Computed values

Compound; Symmetry; Case; measured; Theory; Remark; Result
Zr2VW3; P4/mmm; -; -; rVV10; -; calculated bandgap 0.00 eV
Mn2 S3; R-3c, #167; -; -; mBEEF; -; calculated bandgap 0.00 eV
Pt1 Sc1 Ti1; P-62m, #189; -; -; optB86b-vdW; -; DOS within ~0.2 eV of E_F 0.776 states/eV per atom
Ca1 Ga2 Y1 Zn2; P-3m1, #164; +2% biaxial strain parallel to (0001); -; DFT-HSE06; -; calculated bandgap 0.00 eV
C3H9ClGe; P21/m, #11; at a pressure of 4 GPa; -; MN12-SX; -; calculated smallest direct gap 6.720 eV
Mn2 Si1 V1; P4/mmm, #123; -1.5% biaxial strain parallel to (001); -; DFT-PBEsol; -; average volume per atom 10.8 Å³ per atom
C14H16Cl2N2O6; P-1; at 0.5 GPa; -; r2SCAN+D3(BJ); -; "d_max from H to its first coordination shell 1.092 Å; volumetric change -3.582 %"
Ba2NiPdO6; R3; -; -; PET-OMat-S (machine-learned potential); without LO-TO splitting; ω_max(Γ) 571 cm-1
Au1 C2 Ge1 Hf4; P-6m2, #187; -1.5% biaxial strain parallel to (0001); -; r2SCAN+SOC; -; average volume per atom 15.7 Å³ per atom
Fe1 Ga2 Ni1; P4/mmm, #123; -; -; SevenNet-0 (machine-learned potential); -; formation energy per atom -0.27 eV/atom
Co1 Cu1 Ti1; I4mm, #107; at a pressure of 5 GPa; -; DFT-r2SCAN; -; net magnetization 0.22 μB/atom
PtPdIr6Si4; Pm; -; -; DFT-PBEsol; -; formation energy per atom -0.54 eV/atom
ordered KGaI0.5Br2.5; P1, #1; -; -; DFT (LDA); -; m_e* 0.35 mₑ
S1 Ta1 Te3 Zr1; P3m1, #156; +3% biaxial strain parallel to (0001); -; DFT (LDA); -; DOS within ~0.2 eV of E_F 0.710 states/eV per atom
Fr3 Lu2 S6 Y1; C2/m, #12; -; -; DFT-PBEsol; doubtful; m_e* 0.42 mₑ
Cr1 Hf1 Na1 Te4; Cm, #8; -; -; DFT-PBEsol; -; calculated bandgap 0.00 eV
In3AlP2Sb2; P3m1; -0.5% biaxial strain in the (10-10) plane; -; PET-OMAD-S (machine-learned potential); -; "strain energy E_s 0.434 meV per atom; average in-plane normal stress (+ tensile, − compressive) -0.475 GPa"
TaN; P-62m; -; a = 5.191, c = 2.906 Å (ε, hexagonal), density 14.36 g/cm³ (hexagonal, theoretical density); DFT-r2SCAN; -; "a-axis length 5.210 Å; cell parameter along the c axis 2.913 Å; density 14.18 g/cc; mean nearest-neighbour (NN) spacing 2.085 Å; distance from nitrogen to the closest atom in its first coordination shell 2.043 Å; d_max from N to its first coordination shell 2.168 Å"
ordered Ga0.375Al0.625Sb0.875As0.125; R3m, #160; -; -; DFT-HSE06; -; calculated smallest direct gap 0.808 eV
NbVI6; P-31m; -; -; mBEEF; -; largest atomic spin magnetic moment 2.525 Bohr magnetons
Mn1 Si2; Fm-3m, #225; -; -; DFT-PBEsol; -; "DOS within ~0.2 eV of E_F 0.784 states/eV per atom; mean Fermi speed 4.148 10⁵ m/s; spin polarisation in the vicinity of the Fermi level -23.03 %; largest atomic spin magnetic moment 1.356 Bohr magnetons"
Pb2 Te5 Zn3; R3m, #160; at a pressure of 3 GPa; -; DFT-r2SCAN; -; calculated smallest direct gap 1.162 eV
Ag1 Au1; Pm-3m, #221; -; -; LDA (VWN); doubtful; mean Fermi speed 11.20 10⁵ m/s
C1 Ge6 Si3; R3m, #160; under uniaxial strain of +2% in the [0001] direction; -; DFT-r2SCAN; -; "a-axis length 3.813 Å; cell parameter along the c axis 47.81 Å; density 4.403 g/cc; mean nearest-neighbour (NN) spacing 2.278 Å; distance from germanium to the closest atom in its first coordination shell 2.285 Å; d_max from Ge to its first coordination shell 2.497 Å"